Zn₀.₁₂₅Cd₀.₈₇₅S/Hg₀.₆₂₅Mg₀.₃₇₅S heterostructure, strained to InP (110) | HSE06 + SOC | electron barrier from the first layer into the second: -0.417 eV | hole barrier from the first layer into the second: -0.169 eV | calculated first layer's gap: 2.081 eV | calculated second layer's gap: 1.495 eV
Si0.03125Ge0.96875/ZnSe0.8125Te0.1875 on Ge(110) | HSE06 + SOC (remark: this method failed a lab check: barrier for electrons) | electron barrier from the first layer into the second: 0.136 eV